Simulation summary

CaHAsO4·2H2O [Cc] was studied in a switching path (energies and Berry phases in r2SCAN+rVV10), where its ideal switching field equals 299.6 MV/cm.
Within a switching path (energies and Berry phases in r2SCAN), Sr₂BiNbO₆ [R3, rhombohedral] is found to have an ideal switching field of 21.5 MV/cm.
Within a switching path (energies and Berry phases in PBEsol), GaO(OH) (gallium oxyhydroxide) [R3m, rhombohedral] is found to have an ideal switching field of 3.7 MV/cm.
Ni₂H₃AsO₆ [Cm, monoclinic] was studied in a switching path (energies and Berry phases in r2SCAN+rVV10), where its ideal switching field equals 6.8 MV/cm.
Within a symmetry test for polarity (on r2SCAN+rVV10's structure), K₂SiO₃ (potassium metasilicate) [Cmcm, orthorhombic] is found to have an ideal switching field of 0.0 MV/cm.
Within a switching path (energies and Berry phases in r2SCAN+rVV10), InO(OH) [Pmn21] is found to have an ideal switching field of 25.1 MV/cm.
LiAlSi₂O₆ [P2₁, monoclinic] was studied in a switching path (energies and Berry phases in r2SCAN), where its ideal switching field equals 88.9 MV/cm.
Within a switching path (energies and Berry phases in r2SCAN), LiSi2BO6 [P21] is found to have an ideal switching field of 26.0 MV/cm.
Within a switching path (energies and Berry phases in r2SCAN+rVV10), K₅Ti₃O₆F₅ [P2₁, monoclinic] is found to have an ideal switching field of 5.7 MV/cm.
Within a symmetry test for polarity (on r2SCAN's structure), rhombohedral aluminium carbide is found to have an ideal switching field of 0.0 MV/cm.
Within a switching path (energies and Berry phases in r2SCAN), KNaCa₂Cl₆ [R3, rhombohedral] is found to have an ideal switching field of 11.9 MV/cm.
KNbOBr4 [C2] was studied in a switching path (energies and Berry phases in r2SCAN+rVV10), where its ideal switching field equals 6.4 MV/cm.
Ge₂P₂S₆ [C2/m, monoclinic] was studied in a symmetry test for polarity (on r2SCAN+rVV10's structure), where its ideal switching field equals 0.0 MV/cm.
PbSnF₄ (lead tetrafluorostannate) [Aem2, orthorhombic] was studied in a switching path (energies and Berry phases in r2SCAN+rVV10), where its ideal switching field equals 1.5 MV/cm.
Within a switching path (energies and Berry phases in PBEsol), LiBe₂BS₄ [Pmn2₁, orthorhombic] is found to have an ideal switching field of 63.8 MV/cm.
Nb₂Se₉ [P1̄, triclinic] was studied in a symmetry test for polarity (on r2SCAN+rVV10's structure), where its ideal switching field equals 0.0 MV/cm.
Within a switching path (energies and Berry phases in r2SCAN+U), Li₂CdMnF₆ [R3, rhombohedral] is found to have an ideal switching field of 41.6 MV/cm.
Within a switching path (energies and Berry phases in r2SCAN), AlO(OH) (aluminium oxyhydroxide) [R3m, rhombohedral] is found to have an ideal switching field of 8.4 MV/cm.
NbOI₃ (niobium oxide triiodide) [C2, monoclinic] was studied in a switching path (energies and Berry phases in r2SCAN+rVV10), where its ideal switching field equals 1.6 MV/cm.
NbI2Cl3 [C2221] was studied in a symmetry test for polarity (on r2SCAN+rVV10's structure), where its ideal switching field equals 0.0 MV/cm.
Within a switching path (energies and Berry phases in r2SCAN+rVV10), NbOBrCl [C2, monoclinic] is found to have an ideal switching field of 1.2 MV/cm.
Within a switching path (energies and Berry phases in r2SCAN), RaBa₃Nb₄O₁₄ [P2₁, monoclinic] is found to have an ideal switching field of 3.5 MV/cm.
Within a symmetry test for polarity (on r2SCAN+rVV10's structure), Cs2SnS3 [Cmcm] is found to have an ideal switching field of 0.0 MV/cm.
Within a switching path (energies and Berry phases in r2SCAN+rVV10), AgTmGe₂S₄ [Cm, monoclinic] is found to have an ideal switching field of 6.4 MV/cm.